DFT results

amorphous InGaZnO4 of low density (5.24 g/cm³), H atom (of a hydroxyl; nearest O at 0.971 and 2.15 Å; its O has Zn at 2.03 Å (which has 4 O), Zn at 2.11 Å (4 O), Zn at 2.12 Å (4 O)) at interstitial H (charge +1; as a hydroxyl; nearest metals Zn at 2.5 Å, Zn at 2.6 Å, Zn at 2.6 Å, In at 2.7 Å and In at 3.2 Å)
functional: HSE06 on r2SCAN geometries
remark: such values missed their lab check, which had only other elements; a learned potential made the glass; includes a lasting rearrangement of the glass
quadrupole coupling C_Q of ²H: 0.284 MHz
field-gradient asymmetry η: 0.03